First-principles data

crystal, space group, system, theory, remark, short-wavelength limit of anomalous group-velocity dispersion in a waveguide [nm]
cubic BeIn2S4, Fd-3m, -, "MPB, on r2SCAN with the gap of HSE06", -, 650
SnGeO4, I41/a, -, "MPB, on r2SCAN with the gap of HSE06", -, 691
Be2Si3CN4, C2, -, "MPB, on r2SCAN with the gap of HSE06", -, 492
tetragonal GaAlTeO6, P4_2nm, gap: G0W0, "MPB, on r2SCAN with the gap of G0W0 from r2SCAN", -, 514
InS, Pnnm, -, "MPB, on r2SCAN with the gap of HSE06", -, 821
monoclinic MgBe7Te8, C2, -, "MPB, on r2SCAN+rVV10 with the gap of HSE06", -, 635
orthorhombic Be2SiS4, Pmn2_1, -, "MPB, on r2SCAN+rVV10 with the gap of HSE06", -, 586
1T-SnSe2, P-3m1, -, "MPB, on r2SCAN with the gap of HSE06", the shortest wavelength that was tried, 1244
rhombohedral HfSeS, R3m, -, "MPB, on r2SCAN with the gap of HSE06", the shortest wavelength that was tried, 1290
triclinic Bi2SbAsO8, P-1, gap: G0W0, "MPB, on r2SCAN+rVV10 with the gap of G0W0 from r2SCAN", -, 567
triclinic Hf4TiSn3O16, P1, -, "MPB, on r2SCAN with the gap of HSE06", -, 578
LaY3O6, Ia-3, -, "MPB, on r2SCAN with the gap of HSE06", -, 600